Simulation summary

Compound; Space group; System; Theory; Remark; Result
monoclinic Sn₂TiHfS₈; C2/m; strained +4.5% in shear between [100] and [010]; MACE-MPA-0+D3(BJ) (machine-learned potential); -; "total energy per atom referenced to zero strain 4.084 meV per atom; shear stress τ 1.315 GPa"
tetragonal TiSnBa₂O₆; P4/mmm; biaxially strained by -3% in the (001) plane, cell otherwise fixed; rigid-ion Morse (force field); -; "total energy per atom referenced to zero strain 29.98 meV per atom; avg. in-plane stress (+ = tension) -12.96 GPa"
In5P4As; R3m; -3% biaxial strain in the (0001) plane; PBE; -; "total energy per atom referenced to zero strain 19.95 meV per atom; avg. in-plane stress (+ = tension) -4.081 GPa"
AgNbS3; R3c; +3.6% uniaxial strain along [1-100]; PBEsol; -; "total energy per atom referenced to zero strain 4.749 meV per atom; applied uniaxial stress (σ > 0 for tension) 2.322 GPa"
hexagonal NbTaCN; P6̄m2; ε_biax = +2% in the (0001) plane; PET-MAD-S 1.6 (machine-learned potential); -; "total energy per atom referenced to zero strain 14.92 meV per atom; avg. in-plane stress (+ = tension) 10.54 GPa"
rhombohedral Mg₂AsI; R3m; ε_biax = +3% in the (0001) plane; PET-OMAD-S (machine-learned potential); -; "total energy per atom referenced to zero strain 12.80 meV per atom; avg. in-plane stress (+ = tension) 2.107 GPa"
tetragonal SnSi₂Ge₃; I4̄m2; ε_biax = +3% in the (001) plane; PBEsol; doubtful; total energy per atom referenced to zero strain 14.71 meV per atom
zinc-blende CdS; F-43m; -2% uniaxial strain along [001]; r2SCAN; -; "total energy per atom referenced to zero strain 0.852 meV per atom; applied uniaxial stress (σ > 0 for tension) -0.486 GPa"
Y6TaNbO14; C2/m; +1.5% biaxial strain in the (010) plane; SevenNet-l3i5+D3(BJ) (machine-learned potential); -; "total energy per atom referenced to zero strain 5.862 meV per atom; avg. in-plane stress (+ = tension) 4.627 GPa"
orthorhombic Al₇PAs₆; Imm2; ε_biax = +1% in the (001) plane; r2SCAN; doubtful: it includes the strain energy of another functional's geometry; total energy per atom referenced to zero strain 4.564 meV per atom
IrMoO5; Amm2; -0.8% biaxial strain in the (001) plane; SevenNet-0 (machine-learned potential); -; "total energy per atom referenced to zero strain 2.294 meV per atom; avg. in-plane stress (+ = tension) -3.428 GPa"
rutile SnO2; P42/mnm; +3% biaxial strain in the (001) plane, other dimensions held; MACE-MPA-0 (machine-learned potential); -; "total energy per atom referenced to zero strain 22.74 meV per atom; avg. in-plane stress (+ = tension) 8.879 GPa"
hexagonal MoSi₂; -; under uniaxial strain of +2.4% in the [11̄00] direction; PET-OMAD-S (machine-learned potential); -; "total energy per atom referenced to zero strain 7.403 meV per atom; applied uniaxial stress (σ > 0 for tension) 7.245 GPa"
W2MoSi6; C222; +2.4% biaxial strain in the (100) plane, other dimensions held; PBEsol; -; "total energy per atom referenced to zero strain 26.11 meV per atom; avg. in-plane stress (+ = tension) 12.35 GPa"
rhombohedral InScO₃; R32; under uniaxial strain of -0.8% in the [112̄0] direction; PET-OMAD-S (machine-learned potential); -; "total energy per atom referenced to zero strain 0.465 meV per atom; applied uniaxial stress (σ > 0 for tension) -1.502 GPa"
tetragonal HfZr₃O₈; P4̄m2; ε_biax = -1.5% in the (110) plane; SevenNet-0 (machine-learned potential); -; "total energy per atom referenced to zero strain 5.503 meV per atom; avg. in-plane stress (+ = tension) -5.155 GPa"
monoclinic Al₈YRb; C2/m; ε_biax = +1% in the (010) plane; LDA; -; "total energy per atom referenced to zero strain 1.555 meV per atom; avg. in-plane stress (+ = tension) 1.162 GPa"
hexagonal perovskite NiRbCl₃; -; ε_biax = -2.25% in the (0001) plane; SevenNet-l3i5 (machine-learned potential); -; "total energy per atom referenced to zero strain 3.720 meV per atom; avg. in-plane stress (+ = tension) -1.084 GPa"
cubic SnSi₃C₄; P4̄3m; under uniaxial strain of -3.6% in the [111] direction; PBEsol; -; "total energy per atom referenced to zero strain 20.84 meV per atom; applied uniaxial stress (σ > 0 for tension) -16.00 GPa"
trigonal Al₃InN₄; P3m1; ε_biax = +1% in the (0001) plane; PET-MAD-S 1.6 (machine-learned potential); -; "total energy per atom referenced to zero strain 2.748 meV per atom; avg. in-plane stress (+ = tension) 3.720 GPa"
cubic perovskite AlLaO₃; -; ε_biax = -2% in the (001) plane; optB86b-vdW; -; "total energy per atom referenced to zero strain 11.67 meV per atom; avg. in-plane stress (+ = tension) -8.653 GPa"
Mo5As4; I4/m; +2.25% shear strain between [100] and [001]; CHGNet 0.3.0 (machine-learned potential); -; "total energy per atom referenced to zero strain 0.480 meV per atom; shear stress τ 0.387 GPa"
cubic Fe; Fm3̄m; biaxially strained by +1.6% in the (001) plane, cell otherwise fixed; PET-OMAD-S (machine-learned potential); -; "total energy per atom referenced to zero strain 10.02 meV per atom; avg. in-plane stress (+ = tension) 9.874 GPa"
rhombohedral GaP; R3̄m; ε_biax = +1.5% in the (0001) plane; LDA; -; "total energy per atom referenced to zero strain 5.299 meV per atom; avg. in-plane stress (+ = tension) 2.770 GPa"